Simulation summary

compound; symmetry; case; theory; remark; result; observed
InGa6As7; R3; Sb substituting for As (site 2 of 3), 1 in 14; B1WC; -; "calculated widest DOS gap near the Fermi level E_F 0.975 eV; calculated gap between the highest occupied and lowest unoccupied levels 0.975 eV"; -
chalcopyrite zinc tin diphosphide; -; N(P) defect, substitution level 1/16; GW (G0W0@r2SCAN); -; "calculated widest DOS gap near the Fermi level E_F 0.930 eV; calculated gap between the highest occupied and lowest unoccupied levels 0.930 eV"; undoped ZnSnP2 (I-42d): band gap = 1.66 eV (298 K, direct)
ordered BeCl1.5I0.5; Cm, no. 8; Cu(Be) defect, substitution level 1/12; HSE06+D3(BJ); -; "calculated widest DOS gap near the Fermi level E_F 4.472 eV; calculated gap between the highest occupied and lowest unoccupied levels 1.763 eV; total spin magnetic moment of the cell 1 μB; largest single-site spin moment (m_max) 0.597 μB"; -
AgF6FeRb2; Fm-3m, no. 225; -; DFT-HSE06; not the ground state; "calculated widest DOS gap near the Fermi level E_F 3.209 eV; calculated gap between the highest occupied and lowest unoccupied levels 3.209 eV; largest single-site spin moment (m_max) 4.323 μB"; -